PBE0@PBE run on 1T-Se₂Sn, two-dimensional structure, 3 layers thick finished: ionization potential = 6.73 eV
PBEsol+D3 run on wurtzite AlP [#186], (112̄0) face, film 9.7 angstroms in thickness finished: ionization potential = 5.78 eV
r2SCAN run on BeS₂SeZn₂ [#44], (010) face, film 5.6 angstroms in thickness finished: ionization potential = 5.89 eV
r2SCAN+rVV10 run on GeO₃Ti [#148], two-dimensional structure, 2 layers thick (remark: doubtful: the cells may differ in a second way, such as a distortion that only some of them made, so their differences needn't come from the stated change) finished: ionization potential = 5.60 eV
HSE06 run on Bi3SbTe6 [Pm], sheet, 1 layer finished: ionization potential = 5.55 eV
PBE run on zinc-blende GaN [#216], (110) face, film 15.9 angstroms in thickness finished: ionization potential = 5.63 eV [experimental value: GaN (P63mc): ionisation energy = 7.5 eV (p-type; sum of electron affinity and band gap)]
PBEsol run on brookite O₂Ti, (010) face, film 9.2 angstroms in thickness finished: ionization potential = 7.92 eV [experimental value: O2Ti (anatase, I41/amd): ionisation energy = 7.3 eV (valence band maximum relative to vacuum)]
PBE run on Al₂CS [#166], (112̄0) face, film 9.6 angstroms in thickness finished: ionization potential = 4.73 eV
WC run on CuNaO₂ [#12], (010) face, film 4.2 angstroms in thickness finished: ionization potential = 4.61 eV
r2SCAN run on galena (PbS) [#225], (001) face, film 9.0 angstroms in thickness finished: ionization potential = 4.59 eV [experimental value: PbS (Fm-3m): ionisation energy = 5 eV (photoemission threshold)]
HSE06 run on ordered Sn₀.₄Ge₀.₆Se₀.₄Te₀.₆ [#8], (010) face, film 8.3 angstroms in thickness finished: ionization potential = 4.78 eV
r2SCAN run on KNaSe [#216], (110) face, film 12.9 angstroms in thickness finished: ionization potential = 4.07 eV